## Hf3SnO8 (space group P2)
Boltzmann equation in r²SCAN results
fractional contribution of intermode tunnelling to κph at T = 300 K from the phonon Boltzmann equation in r2SCAN: 3.00 %
highest-to-lowest directional ratio of lattice thermal conductivity κl at 300 K obtained by solving the BTE with r2SCAN force constants: 1.55
minimum principal component of κph(300 K) from the BTE at the r²SCAN level: 8.49 W/mK
r2SCAN BTE mode-averaged phonon linewidth normalized by frequency at 300 K: 1.30 %
mean phonon thermal conductivity at 300 K calculated with the r2SCAN functional: 11.41 W/mK

## InGe2Sb (space group I-42d)
HSE06 results
computed Eg: 0.00 eV

## LiZn2InTe4 (space group I-42m)
HSE06+D3 results
computed Eg^dir: 2.43 eV
density: 5.46 g/cc
energy above the lowest-energy combination of other phases: 6 meV per atom

## Er2ZnGe3 (space group Fmmm)
r2SCAN results
density: 8.55 g/cc
energy above the lowest-energy combination of other phases: 115 meV per atom
D(EF): 0.30 per eV per atom

## Sc2SiSe (space group Cmcm)
r2SCAN results
λep⟨(ħω)²⟩: 178 meV²
α²F-weighted log-average phonon energy from r2SCAN, including any correction for SOC: 22.8 meV

## NaSbP2Se6 (space group P2_1)
r²SCAN+rVV10 results
density: 4.43 g/cc
energy above the lowest-energy combination of other phases: 13 meV per atom
E_coh: 3.11 eV/atom

## Mo2TeSe3 (space group Pbcm), temperature: 300
r²SCAN+rVV10 results
largest eigenvalue of κ_lat (r2SCAN, phonon BTE, T = 300 K): 32.76 W/mK
isotopically pure average lattice thermal conductivity at 300 K (r2SCAN, BTE): 22.76 W/mK
four-phonon scattering rate of heat-carrying phonons normalized to their total rate at 300 K (Boltzmann equation, r2SCAN functional): 1.6 %
phonon mean-free-path at a normalised accumulated thermal conductivity of 0.5 at 300 K (Peierls–Boltzmann equation, r²SCAN): 175.3 nm
κL along a at 300 K (BTE, r2SCAN): 32.76 W/mK
b-axis κl at T = 300 K obtained by solving the BTE with the r²SCAN functional: 2.05 W/mK

## (110)-oriented orthorhombic zinc tin nitride surface (space group Pna2_1)
r²SCAN+rVV10 results
surface energy per unit area: 1.78 J m⁻²